Simulation summary

crystal  space group  method  volume per atom [A^3/atom]
MgCd2ZnTe4  I-4  r2SCAN+rVV10  32.5
Zr2B3  Cmcm  DFT-r2SCAN  11.6